Computed values

Q: What does MACE-MPA-0 (machine-learned potential) give for zinc substituting for aluminum (ZnAl) in ordered Sc0.5In0.25Al0.25N (space group Cmmm) (on 1 of 6 sublattice sites)?
A: The substitution energy is 2.66 eV.

Task: estimate the DFT (LDA) result for the (110) AlCuNi surface (space group I4mm) (slab thickness = 10.3 Å).
Answer: work function φ 4.91 eV

Q: What does DFT-PBEsol give for lead substituting for gallium (PbGa) in ordered Ba0.5Sr0.5Ga2O4 (space group Imm2) (on 1 of 8 sublattice sites)?
A: The cell spin magnetic moment is 1 μ_B and the largest atomic spin magnetic moment is 0.198 μ_B.

Q: What does r²SCAN+SOC give for a neutral Zr interstitial in Zr4GaSnN2 (space group P-6m2) (32-atom cell, from the pure elements) (remark: doubtful: it includes the strain energy of another functional's geometry)?
A: The defect formation energy is 1.60 eV.

Task: estimate the DFT-r2SCAN result for Zn3AsPO8 (space group P1).
Answer: directionally averaged hole effective mass (harmonic mean) 2.068 m0, median photon energy of the optical transitions 11.14 eV and mixing enthalpy with respect to P-1 Zn3P2O8 and P-1 Zn3As2O8 -0.395 meV per atom

Task: estimate the DFT-r2SCAN result for a neutral nitrogen vacancy (VN) (site 6 of 7) in TiZr4Hf2N7 (space group Cm) (42-site supercell).
Answer: average nearest-neighbor outward relaxation at the defect site 0.034 Å and largest atomic shift in the host crystal 0.052 Å

Task: estimate the DFT-PBEsol result for the (11-20) NiV2TiSi2 surface (space group R-3m) (slab thickness = 3.7 Å).
Answer: density of states within about 0.2 eV of the Fermi energy 1.181 states/eV per atom

Q: What does PET-OMat-S (machine-learned potential) give for the (110) AlZr3N surface (space group Cmcm) (slab thickness = 12.8 Å)?
A: The surface energy per unit area is 1.81 J/m².

Task: estimate the DFT-r2SCAN result for Nb4TaSr2CO8 (space group Fmm2) (middle dopant–dopant configuration).
Answer: density of states within about 0.4 eV of the Fermi energy 0.175 states/eV per atom

Task: estimate the DFT-r2SCAN result for a neutral gallium vacancy (VGa) (next to 6 Fe, 7 Ga and 1 Zr) in Ga7Fe5Zr (space group C2) (26 atoms per supercell, pure elements as reference).
Answer: defect formation energy 1.92 eV

Q: What does SCAN give for Sn3K2Te5 (space group C2/m) (remark: doubtful: the gap is so narrow that the bands may be crossed or inverted)?
A: The calculated electronic band gap is 0.10 eV.

Q: What does DFT-PBEsol give for P substituting for O (next to 1 Bi) in KBa2BiO5 (space group Immm) (1 in 20) (remark: doubtful)?
A: The calculated widest band gap in the vicinity of the Fermi level is 0.496 eV.

Q: What does DFT-r2SCAN give for indium substituting for zinc (InZn) in Zn2Ni7Ca3 (space group C2/m) (on 1 of 6 sublattice sites)?
A: The density of states within about 0.4 eV of the Fermi energy is 0.741 states/eV per atom.

Q: What does DFT-HSE06 give for a thin film exposing the (11-20) face of VCrRbCl6 (thickness ≈ 9 Å, Br substituted for the outermost Cl)?
A: The valence band maximum below the vacuum level is 5.77 eV.

Task: estimate the DFT-r2SCAN result for the (100) AuBa2 surface (space group I4/mcm) (slab thickness = 11.8 Å).
Answer: surface energy per unit area 0.26 J/m²

Q: What does DFT (LDA) give for a neutral germanium vacancy (VGe) (site 6 of 6) in SnGe6STe6 (space group Cm) (42 atoms per supercell, pure elements as reference) (remark: doubtful: it includes the strain energy of another functional's geometry)?
A: The defect formation energy is 0.61 eV.

Q: What does DFT-r2SCAN give for the (001) Sc2Ti2CBi2 surface (space group I4/mmm) (slab thickness = 14.9 Å)?
A: The average nearest-neighbor distance ⟨dNN⟩ is 2.420 Å, the geometric slab thickness excluding atomic radii is 12.14 Å and the shortest interatomic distance is 2.136 Å.

Task: estimate the DFT-PBEsol result for a neutral Mg-on-In antisite in SrMg2InGe (space group I4mm) (25-atom cell, from the pure elements).
Answer: defect formation energy 0.64 eV

Q: What does DFT-r2SCAN give for the (10-10) GaTi2N surface (space group P6_3/mmc) (slab thickness = 12.9 Å)?
A: The work function φ is 3.92 eV.

Q: What does SevenNet-l3i5 (machine-learned potential) give for the (010) surface of Ag2GeS2Te (space group Imm2) (5.9 Å film)?
A: The surface energy per unit area is 0.19 J/m².

Q: What does DFT-r2SCAN give for Au substituting for Ag in AgTlO2 (space group R-3m) (25% Au)?
A: The density of states within about 0.4 eV of the Fermi energy is 0.232 states/eV per atom.

Task: estimate the AM05 result for the (11-20) surface of PtCuAl3 (space group P3m1) (6.3 Å film).
Answer: work function φ 4.40 eV

Task: estimate the SOGGA11 result for LuScMn2Fe2C4 (space group C2).
Answer: density of states within about 0.4 eV of the Fermi energy 0.630 states/eV per atom and mixing enthalpy with respect to F222 LuScMn4C4 and F222 LuScFe4C4 -11.38 meV per atom

Task: estimate the DFT-HSE06 result for gold substituting for rhodium (AuRh) (site 1 of 2) in Rh3Ir (space group I4/mmm) (on 1 of 24 sublattice sites).
Answer: density of states within about 0.4 eV of the Fermi energy 0.829 states/eV per atom